First-principles data

| compound | system | method | remark | quadrupole coupling C_Q of ¹⁷O [MHz] |
|---|---|---|---|---|
| InGaZnO$_4$ (amorphous, quench rate = 3 K/ps) | O atom (bonded to 2 In and 1 Ga; 3.09 Å from the defect) at interstitial H (charge +1; as a hydroxyl; nearest metals Zn at 2.6 Å, Ga at 2.6 Å, Zn at 2.7 Å, In at 2.8 Å and In at 3.2 Å) | LAK on r²SCAN geometries | such values missed their lab check; a learned potential made the glass; includes a lasting rearrangement of the glass | 4.47 |